DFT results

compound; symmetry; case; theory; remark; result; lab value
Sc2Ag2CrW3O16; P-4m2, #115; -; DFT-HSE06; -; calculated energy band gap 3.02 eV; -
Ca2AgGaN(001) surface; P2_1/m, #11; thickness t = 14.7 Å; N12; -; density of states N(E) averaged over approximately EF ± 0.2 eV 0.363 states/eV per atom; -
gallium(III) sulfide; Cmc2_1, #36; -; HSE06+D3; -; calculated energy band gap 2.79 eV; Ga2S3 (α): optical gap = 3.42 eV (77 K)
SrMgTiPt2(100) surface; I-4m2, #119; thickness t = 8.5 Å; DFT-r2SCAN; -; work function φ 3.30 eV; -
HfZrNb2Sn2; I4mm, #107; -; DFT-PBEsol; without LO-TO splitting; maximum zone-center phonon frequency (no LO-TO splitting) 246 1/cm; -
Rb4SSe; R-3m, #166; -; DFT-PBEsol; -; bulk modulus B 16 GPa; -
Co2Ni4Al9; R3; -; DFT-HSE06; doubtful: it includes the strain energy of another functional's geometry; energy of mixing ΔE_mix (reference states: Co2Al3 and Ni2Al3, both in space group P-3m1) -8.972 meV atom⁻¹; -
Pb2Cd2S3Te; P1, #1; neutral S vacancy (site 2 of 3), 32-atom host supercell, chemical potentials taken from the elemental phases; DFT-HSE06; doubtful: it includes the strain energy of another functional's geometry; defect formation energy 2.12 eV; -